Crystal  Symmetry  System  Theory  Remark  Surface energy [J m⁻²]  expt.
CuBS2(20-21) surface  #176  -  DFT (r2SCAN)  perhaps lowered by a distortion  0.20  -
PdH  Fm-3m  (111) surface  DFT (r2SCAN)  -  0.54  -
La2CuNiO5(001) surface  #13  -  r2SCAN+U  -  0.94  -
Mg3NiAlMo6N12  P312  (2-1-13) surface  DFT (r2SCAN)  -  2.42  -
CuAu3TeSe(10-11) surface  #160  -  r2SCAN+rVV10  perhaps lowered by a distortion  0.33  -
Li3CuTe2(101) surface  #115  -  r2SCAN+rVV10  -  0.33  -
Hf2Ta2B2C3(01-12) surface  #164  -  DFT (r2SCAN)  -  2.42  -
GdRuO4(110) surface  #29  -  DFT (r2SCAN)  -  0.86  -
CaMnFeNbN4(112) surface  #113  -  DFT (r2SCAN)  -  1.61  -
Li4Tc2ON4  Pmma  (301) surface  DFT (r2SCAN)  may be polar  1.48  -
spinel CdCr2S4(100) surface  -  -  DFT (r2SCAN)  may be polar  0.93  -
ZrTiVMnGe2  Pmc21  (121) surface  DFT (r2SCAN)  -  1.83  -
D1a WNi4(231) surface  -  spin-restricted  DFT (r2SCAN)  -  2.86  -
B2O3(120) surface  #60  -  DFT (r2SCAN)  -  0.59  B2O3 (phase not stated): mean surface energy = 0.096 J/m² (solid)
Hg2CdF6(111) surface  #64  -  DFT (r2SCAN)  -  0.44  -
Zr3Co  Cmcm  (001) surface, no spin  DFT-PBEsol  -  1.92  -
CeY2Fe9(10-11) surface  #166  -  DFT (r2SCAN)  -  1.61  -
CmNi(010) surface  #63  -  DFT (r2SCAN)  -  0.85  -
La4Cu3In5(0001) surface  #187  -  DFT-PBEsol  -  1.05  -
PoTeSe(11-20) surface  #156  -  r2SCAN+rVV10  -  0.55  -
Ga4Bi3As(331) surface  #215  -  r2SCAN+rVV10  -  0.64  -
SrCaAg2Bi2(10-1) surface  #11  -  r2SCAN+rVV10  -  0.79  -
Cr3Mn2(101) surface  #139  -  r2SCAN+rVV10  -  2.20  -
TiMnSi  Pnma  (210) surface  DFT (r2SCAN)  -  1.92  -